Simulation summary

Calculations on a single N impurity on a subsurface Co site 1.9 Å deep in ferromagnetic Co(0001) (structural relaxation displaces nitrogen from the site) with rev-vdW-DF2 yield a N height above the topmost atoms of the clean surface of -0.86 angstrom, an off-centre displacement of the nitrogen atom of 1.76 angstrom, a distance from the nitrogen atom to its nearest cobalt neighbor of 1.79 angstrom, a Bader net atomic charge Q(N) of -0.98 e, a change in the slab's magnetic moment of -3.4 μB and a max. host atom displacement of 0.14 angstrom. With rev-vdW-DF2, we obtain for the transition state for diffusion of N into the Si-terminated hexagonal MoSi2(10-11) surface (1.4 nitrogen atoms nm⁻², on the path linking the energetically preferred surface and subsurface (to 2.15 Å depth) positions) a N height above the topmost atoms of the clean surface of -0.67 angstrom, a distance from the nitrogen atom to its nearest silicon neighbor of 1.77 angstrom, a distance from the nitrogen atom to its nearest molybdenum neighbor of 2.13 angstrom and a Bader net atomic charge Q(N) of -1.75 e. Calculations on one N atom filling a single Si vacancy 4.4 Å beneath the Co/Si-terminated (100) facet of CoSi with rev-vdW-DF2 yield a N height above the topmost atoms of the clean surface of -4.66 angstrom, an off-centre displacement of the nitrogen atom of 0.55 angstrom, a distance from the nitrogen atom to its nearest cobalt neighbor of 1.85 angstrom, a Bader net atomic charge Q(N) of -0.82 e and a max. host atom displacement of 0.12 angstrom. With rev-vdW-DF2, we obtain for N-substituted Mo(111) (one host atom replaced in the top layer) (structural relaxation displaces nitrogen from the site) a N height above the topmost atoms of the clean surface of -0.48 angstrom, an off-centre displacement of the nitrogen atom of 1.10 angstrom, a distance from the nitrogen atom to its nearest molybdenum neighbor of 2.05 angstrom, a Bader net atomic charge Q(N) of -1.26 e and a max. host atom displacement of 0.19 angstrom.